Calculated properties

Hf2ZrSn2Se10 [P-3m1] (-2% biaxial strain in the (0001) plane) was studied in PET-MAD-S 1.6+D3(BJ) (machine-learned potential), where its energy relative to the unstrained structure equals 8.714 meV atom⁻¹ and its mean biaxial stress (tension positive) equals -2.788 GPa.
Within r²SCAN, beta-Mg2V2O7 (+1% uniaxial deformation along [010], cell otherwise fixed) is found to have an energy relative to the unstrained structure of 0.544 meV atom⁻¹ and a uniaxial stress (tension positive) of 1.392 GPa.
Within r²SCAN, B1 Mg3 N3 [P4/mmm] (under biaxial strain of +1.5% in the (100) plane, other dimensions fixed) is found to have an energy relative to the unstrained structure of 4.714 meV atom⁻¹ and a mean biaxial stress (tension positive) of 4.917 GPa.
Within PET-MAD-S 1.6 (machine-learned potential), LaV2Si2C [P4/mmm] (+2.4% shear strain between [100] and [001]) is found to have an energy relative to the unstrained structure of 2.654 meV atom⁻¹ and a τ_shear of 2.317 GPa.
Pb2Se3 [R-3c] (+0.5% biaxial strain in the (0001) plane) was studied in GFN1-xTB (tight binding), where its energy relative to the unstrained structure equals 0.396 meV atom⁻¹ and its mean biaxial stress (tension positive) equals 0.332 GPa.
Within PET-MAD-S 1.6 (machine-learned potential), Bi1 Pt1 Se1 [Pmn21] (sheared by +0.75% between the [001] and [100] axes) is found to have an energy relative to the unstrained structure of 0.098 meV atom⁻¹ and a τ_shear of 0.185 GPa.
In2 O3 [Cmc21] ((001) in-plane biaxial strain of +1.5%) was studied in r²SCAN, where its energy relative to the unstrained structure equals 2.782 meV atom⁻¹ and its mean biaxial stress (tension positive) equals 1.532 GPa.
Mo5 Nb1 W4 [P4/mmm] (under uniaxial strain of -1% in the [001] direction) was studied in r²SCAN, where its energy relative to the unstrained structure equals 2.318 meV atom⁻¹ and its uniaxial stress (tension positive) equals -4.560 GPa.